Q: What does DSH give for Rh substituting for Ta in M-type GdTaO4 (space group C2/c) (1 in 4) (remark: doubtful)?
A: The computed widest band gap in the vicinity of the Fermi level is 2.811 eV.

Q: What does PBEsol+DMFT give for Sn replacing Ge in L21 MnCo2Ge (substituted fraction x = 1/8)?
A: The largest long-lived d-shell local moment in the paramagnetic state is 3.438 μB and the largest instantaneous d-shell magnetic moment is 3.611 μB.